compound  case  method  remark  result
the reaction HfHCp(NH)Cl* → HfHCpCl* + NH* on Hf/N-terminated HfN(100)  -  harmonic transition-state theory on RPBE//rev-vdW-DF2  -  log10(k1/s⁻¹), forward step, T = 200 °C -6.7; log10(k1/s⁻¹), forward step, T = 300 °C -3.3; log10(k1/s⁻¹), forward step, T = 400 °C -0.9; log10 kb (s⁻¹ per site, unit coverages) at 300 °C 7.7
the reaction cyclo[CH2CH2CH2CH2CH2CH2CH2CH2]* → cyclo[CH2CH2CH2CH2CH2CH2CH2CH]* + H* on Rh(100)  -  harmonic transition-state theory on RPBE//rev-vdW-DF2  the reactant is unbound in this method, so this means little  log10(k1/s⁻¹), forward step, T = 200 °C 6.7; log10(k1/s⁻¹), forward step, T = 300 °C 7.8; log10(k1/s⁻¹), forward step, T = 400 °C 8.6
surface reaction MoO₂Br₂* + SiH₃* → MoO₂Br* + SiH₃Br* on the mixed Mo/Si-terminated (110) surface of tetragonal MoSi₂  -  harmonic transition-state theory on r2SCAN+rVV10//rev-vdW-DF2  the same calculation in rev-vdW-DF2 missed its lab check on barriers; close to its periodic image, so may depend on the cell's size  log10(kf/s⁻¹) at 200 °C, per site at unit coverages 4.6; log10(kf/s⁻¹) at 300 °C, per site at unit coverages 6.1; log10(kf/s⁻¹) at 400 °C, per site at unit coverages 7.2; log10 kb (s⁻¹ per site, unit coverages) at 300 °C 7.8
reaction Ir(cod)(Cp)* + H* → Ir(cod)* + CpH* on Ir(211) precovered with 5.5 H per nm²  1.82 nm² cell, cod: 1,5-cyclooctadiene  harmonic transition-state theory on rev-vdW-DF2  this method missed its lab check on clean surfaces' barriers; an adsorbate's ring lies on the surface, and has nearly left its metal; the barrier may be far too high, as the path may not begin at the reactant's lowest pose; the path may rise further; the barrier may be too low, as DFT didn't follow the whole path; only an estimate, as no saddle converged; may be too fast, as any rise to the separated fragments isn't counted  log10(kf/s⁻¹) at 200 °C, per site at unit coverages -3.6; log10(kf/s⁻¹) at 300 °C, per site at unit coverages -0.5; log10(kf/s⁻¹) at 400 °C, per site at unit coverages 1.6
decomposition of Al(CH₃O)(CH₃)* to Al(CH₃)* + CH₃O* on D0₂₃-structured (I4/mmm) ZrAl₃(110) with Al termination  -  harmonic transition-state theory on RPBE//rev-vdW-DF2  -  log10(k1/s⁻¹), forward step, T = 200 °C 5.2; log10(k1/s⁻¹), forward step, T = 300 °C 6.4; log10(k1/s⁻¹), forward step, T = 400 °C 7.3; log10 kb (s⁻¹ per site, unit coverages) at 300 °C 7.2
N₂O* → NO* + N* step on the (0001) facet of Ru precovered with 1.3 DMPD per nm²  1.59 nm² cell, dmpd: 2,4-dimethylpentadienyl  harmonic transition-state theory on optB88-vdW//rev-vdW-DF2  the same calculation in rev-vdW-DF2 missed its lab check on clean surfaces' barriers  log10(k1/s⁻¹), forward step, T = 200 °C 10.8; log10(k1/s⁻¹), forward step, T = 300 °C 11.2; log10(k1/s⁻¹), forward step, T = 400 °C 11.5; log10 kb (s⁻¹ per site, unit coverages) at 300 °C -7.0; base-10 logarithm of the reaction probability per incident gas molecule at 300 °C, if not blocked by the layer 0.0
surface reaction MoO₂Cl₂_ads → MoO₂Cl_ads + Cl_ads on Mo(110) with 10.7 × 10¹⁴ cm⁻² of preadsorbed O  in-plane cell area 1.12 nm²  harmonic transition-state theory on r2SCAN+rVV10//rev-vdW-DF2  the same calculation in rev-vdW-DF2 missed its lab check on clean surfaces' barriers; the layer rearranges into a higher form than its reference, and a lower one may exist; an adsorbed state may be short-lived; it may split as it lands; the layer has a lower arrangement that the search missed; the saddle has no imaginary mode on a rigid slab; DFT didn't follow the whole path; may be too fast, as any rise to the separated fragments isn't counted  log10(k1/s⁻¹), forward step, T = 200 °C 9.7; log10(k1/s⁻¹), forward step, T = 300 °C 10.2; log10(k1/s⁻¹), forward step, T = 400 °C 10.5
reaction Ti(cyclo[CCHCHCHCH])(CH3)2(Cp)* → Ti(CH3)2(Cp)* + cyclo[CCHCHCHCH]* on Si-terminated C49-TiSi2(021) (axes a < c < b)  -  harmonic transition-state theory on RPBE//rev-vdW-DF2  DFT didn't follow the whole path  log10(k1/s⁻¹), forward step, T = 200 °C 0.9; log10(k1/s⁻¹), forward step, T = 300 °C 3.1; log10(k1/s⁻¹), forward step, T = 400 °C 4.6; log10 kb (s⁻¹ per site, unit coverages) at 300 °C 6.0
reaction AlI3* → AlI2* + I* on Al-terminated θ-CuAl2(001) precovered with 1.1 iPr-amd per nm²  1.83 nm² cell, iPr-amd: N,N'-diisopropylacetamidinate  harmonic transition-state theory on optB88-vdW//rev-vdW-DF2  the same calculation in rev-vdW-DF2 missed its lab check on clean surfaces' barriers; the surface itself rearranges; the layer rearranges into a higher form than its reference, and a lower one may exist; may be too fast, as any rise to the separated fragments isn't counted  log10(k1/s⁻¹), forward step, T = 200 °C 10.1; log10(k1/s⁻¹), forward step, T = 300 °C 10.6; log10(k1/s⁻¹), forward step, T = 400 °C 10.9; base-10 logarithm of the reaction probability per incident gas molecule at 300 °C, if not blocked by the layer 0.0
decomposition of SiH₃Cl* to SiH₂Cl* + H* over Co/Si-terminated CoSi(100) in the presence of coadsorbed CH₂CHCH₂ (3.4 nm⁻²)  in-plane cell area 1.17 nm²  harmonic transition-state theory on optB88-vdW//rev-vdW-DF2  the same calculation in rev-vdW-DF2 missed its lab check on clean surfaces' barriers; the layer rearranges into a higher form than its reference, and a lower one may exist; it may split as it lands  log10(k1/s⁻¹), forward step, T = 200 °C 11.3; log10(k1/s⁻¹), forward step, T = 300 °C 11.6; log10(k1/s⁻¹), forward step, T = 400 °C 11.8
the reaction SiHCl3* → SiHCl2* + Cl* on Si-terminated CoSi2(111) precovered with 5.4 Co per nm²  1.12 nm² cell  harmonic transition-state theory on r2SCAN+rVV10//rev-vdW-DF2  the same calculation in rev-vdW-DF2 missed its lab check on clean surfaces' barriers; may include the slab's own magnetism; it may split as it lands; the program warned about an electronic state; DFT didn't follow the whole path  log10(k1/s⁻¹), forward step, T = 200 °C 9.2; log10(k1/s⁻¹), forward step, T = 300 °C 9.8; log10(k1/s⁻¹), forward step, T = 400 °C 10.2
reaction Ru(Me-amd)2(CO)2* → Ru(CH3NC(CH3)NCH2)(Me-amd)(CO)2* + H* on Al-terminated RuAl(100) precovered with 22.3 Ru per nm²  1.61 nm² cell, Me-amd: N,N'-dimethylacetamidinate  harmonic transition-state theory on optB88-vdW//rev-vdW-DF2  the same calculation in rev-vdW-DF2 missed its lab check on clean surfaces' barriers; an adsorbed state may be short-lived; the search may have missed a lower arrangement of the layer; may be too fast, as any rise to the separated fragments isn't counted  log10(k1/s⁻¹), forward step, T = 200 °C 9.0; log10(k1/s⁻¹), forward step, T = 300 °C 9.8; log10(k1/s⁻¹), forward step, T = 400 °C 10.3